Computed values

| Formula | Case | Theory | Remark | H2O adsorption energy per pair of charges placed on the faces, relative to the clean slab (negative if exothermic) [eV] |
|---|---|---|---|---|
| a free-standing (101) film of 8 cation layers cut from polar orthorhombic (Pca21) ZrO2 | polar axis c, in-plane lattice relaxed, with areas as cut, with 1 × (OH⁻ added on the positive face and H⁺ added on the negative face) per 37 Å² cell | one-shot HSE06 on r2SCAN+rVV10 orbitals and geometries | not checked against measurements; rough, as the bare film leaves this phase | -2.839 |